[r²SCAN+rVV10] Pb15CoS48 in Cm: crystallographic density Dx = 4.75 g cm⁻³, decomposition energy ΔEd (compound minus competing phases) = 100 meV/atom, atomisation energy per atom = 3.35 eV per atom
[r²SCAN+rVV10] Cl₅Dy₃S₂ in No. 62: crystallographic density Dx = 5.29 g cm⁻³, decomposition energy ΔEd (compound minus competing phases) = -2 meV/atom
[r²SCAN] Lu2ZrO5 in P-1: crystallographic density Dx = 8.35 g cm⁻³, decomposition energy ΔEd (compound minus competing phases) = 14 meV/atom, atomisation energy per atom = 7.39 eV per atom
[r²SCAN] As₂CdSr₂ in No. 36: crystallographic density Dx = 5.01 g cm⁻³, decomposition energy ΔEd (compound minus competing phases) = -77 meV/atom, atomisation energy per atom = 3.23 eV per atom
[r²SCAN+rVV10] NbSe₄Tl₃ in No. 217: crystallographic density Dx = 6.99 g cm⁻³, decomposition energy ΔEd (compound minus competing phases) = -43 meV/atom, atomisation energy per atom = 3.76 eV per atom
[r²SCAN] MgAgAs-type LuNiSb: crystallographic density Dx = 9.79 g cm⁻³, decomposition energy ΔEd (compound minus competing phases) = -149 meV/atom, atomisation energy per atom = 4.80 eV per atom
[r²SCAN] Al₂Ge₂O₇ in No. 15: crystallographic density Dx = 4.10 g cm⁻³, decomposition energy ΔEd (compound minus competing phases) = 28 meV/atom, atomisation energy per atom = 5.64 eV per atom
[r²SCAN] Pr2CdSi2 in P4/mbm: crystallographic density Dx = 6.18 g cm⁻³, decomposition energy ΔEd (compound minus competing phases) = -19 meV/atom, DOS(EF) = 0.39 per eV per atom
[r²SCAN] Tm2Si9B36C in Cm: crystallographic density Dx = 3.41 g cm⁻³, decomposition energy ΔEd (compound minus competing phases) = -40 meV/atom
[r²SCAN] BiGdO₃ in No. 148: crystallographic density Dx = 8.66 g cm⁻³, decomposition energy ΔEd (compound minus competing phases) = 81 meV/atom, atomisation energy per atom = 5.42 eV per atom
[r²SCAN+rVV10] pyrochlore lanthanum stannate: crystallographic density Dx = 6.80 g cm⁻³, decomposition energy ΔEd (compound minus competing phases) = -120 meV/atom, atomisation energy per atom = 6.10 eV per atom
[r²SCAN] CuF₄Li₂ in No. 7: crystallographic density Dx = 3.61 g cm⁻³, decomposition energy ΔEd (compound minus competing phases) = 20 meV/atom, atomisation energy per atom = 4.09 eV per atom
[GGA-PBEsol] Ti2SiN in P63/mmc: crystallographic density Dx = 4.76 g cm⁻³, decomposition energy ΔEd (compound minus competing phases) = 16 meV/atom, DOS(EF) = 0.34 per eV per atom
[r²SCAN] perite BiClO₂Pb: crystallographic density Dx = 8.12 g cm⁻³, decomposition energy ΔEd (compound minus competing phases) = -64 meV/atom, atomisation energy per atom = 3.82 eV per atom; vs measured: density = 8.16 g/cm³ (perite)
[r²SCAN+rVV10] Se₆Sn₅ in No. 12: crystallographic density Dx = 5.96 g cm⁻³, decomposition energy ΔEd (compound minus competing phases) = 46 meV/atom, atomisation energy per atom = 3.47 eV per atom, DOS(EF) = 0.33 per eV per atom
[r²SCAN+U] MgMnGeO4 in Pnma: crystallographic density Dx = 4.40 g cm⁻³, decomposition energy ΔEd (compound minus competing phases) = 4 meV/atom
[r²SCAN] Ga₂₁Ho₄Ni₁₀ in No. 12: crystallographic density Dx = 8.59 g cm⁻³, decomposition energy ΔEd (compound minus competing phases) = 6 meV/atom, DOS(EF) = 0.28 per eV per atom
[GGA-PBEsol] B19 WIr in Pmma: crystallographic density Dx = 21.22 g cm⁻³, decomposition energy ΔEd (compound minus competing phases) = -42 meV/atom, DOS(EF) = 0.60 per eV per atom
[r²SCAN] Co₂Hf₄In₅ in No. 10: crystallographic density Dx = 10.70 g cm⁻³, decomposition energy ΔEd (compound minus competing phases) = -24 meV/atom, atomisation energy per atom = 4.60 eV per atom, DOS(EF) = 0.28 per eV per atom
[r²SCAN] Mg₃Al₄Hf(HPO₄)₄(PO₄)₄·8H₂O in No. 1: crystallographic density Dx = 2.77 g cm⁻³, decomposition energy ΔEd (compound minus competing phases) = 77 meV/atom, atomisation energy per atom = 4.89 eV per atom
[r²SCAN+rVV10] Eu₃In in No. 194: crystallographic density Dx = 7.32 g cm⁻³, decomposition energy ΔEd (compound minus competing phases) = 13 meV/atom, atomisation energy per atom = 2.82 eV per atom, DOS(EF) = 0.65 per eV per atom
[r²SCAN] Ag₄CuLi₃ in No. 139: crystallographic density Dx = 7.11 g cm⁻³, decomposition energy ΔEd (compound minus competing phases) = 35 meV/atom, atomisation energy per atom = 2.61 eV per atom, DOS(EF) = 0.28 per eV per atom
[r²SCAN] AlNi₄ in No. 87: crystallographic density Dx = 7.96 g cm⁻³, decomposition energy ΔEd (compound minus competing phases) = 49 meV/atom, atomisation energy per atom = 4.73 eV per atom, DOS(EF) = 0.87 per eV per atom
[r²SCAN] Hg₂InSb₅ in No. 8: crystallographic density Dx = 7.73 g cm⁻³, decomposition energy ΔEd (compound minus competing phases) = 201 meV/atom, atomisation energy per atom = 1.87 eV per atom, DOS(EF) = 0.52 per eV per atom